First-principles data

At the r2SCAN+rVV10 level, Zr$_3$Te(110) [I$\bar{4}$] on a MnSe(100) [Fm$\bar{3}$m] substrate shows a closest atomic contact across the interface of 2.58 Å and an interfacial dipole shift of 0.07 eV.